{"formula": "the gas-phase dissociation B(SMe)3 → B(SMe)2 + SMe", "xc": "ωB97M-V//ωB97X-D3(BJ)", "remark": "not checked against measurements", "bond dissociation energy at 0 K [eV]": 4.27}
{"formula": "removal of one chlorine atom from an isolated GeHCl molecule to leave GeH", "xc": "PBE0-D3(BJ)//ωB97X-D3(BJ)", "remark": "not checked against measurements", "bond dissociation energy at 0 K [eV]": 4.04}
{"formula": "the gas-phase dissociation RhCp(NMe3) → RhCp + NMe3", "xc": "PBE0-D3(BJ)//ωB97X-D3(BJ)", "remark": "not checked against measurements", "bond dissociation energy at 0 K [eV]": 1.12}
{"formula": "gas-phase dissociation AlMe2 → AlMe + CH3", "xc": "B2GP-PLYP-D3(BJ)//ωB97X-D3(BJ)", "remark": "not checked against measurements", "bond dissociation energy at 0 K [eV]": 1.85}